DFT results

| Crystal | System | Theory | Remark | Result |
|---|---|---|---|---|
| decomposition of surface-bound PFO to surface-bound PF and oxygen adatom on Rh(100) | - | rev-vdW-DF2 | this method missed its lab check | transition-state energy relative to the adsorbed reactant 1.14 eV |
| CH3CH(CH3)OH* → CH3C(CH3)OH* + H* step on ruthenium(0001) carrying 3.1 preadsorbed N,N'-dimethylacetamidinate (Me-amd) ligands per nm² | 1.59 nm² cell, Me-amd: N,N'-dimethylacetamidinate | optB88-vdW//rev-vdW-DF2 | the same calculation in rev-vdW-DF2 missed its lab check on clean surfaces' barriers; the barrier may be too high, as the path starts above the reactants' lowest state | transition-state energy relative to the adsorbed reactant 1.71 eV; E_TS relative to the gas-phase reactant 1.17 eV |